DFT results

crystal; symmetry; case; functional; remark; result
C2N2Nb3Ti (100); I4/mmm; 10.9 Å thick film; HISS; doubtful: it includes the strain energy of another functional's geometry; surface energy 1.54 J/m^2
AgCl6Fr2Sb; Fm-3m; Cl_i^{0} defect, 30-atom supercell; DD-RSH-CAM; doubtful; calculated largest E_g near the Fermi energy 2.219 eV
BeCu2I4 (101); I-42m; 21.0 Å thick film; GGA-PBEsol; -; surface energy 0.14 J/m^2
InMgN3Si; Cc; -; DFT-LDA; -; "calculated largest E_g near the Fermi energy 2.062 eV; calculated highest occupied to lowest unoccupied eigenvalue gap 2.062 eV"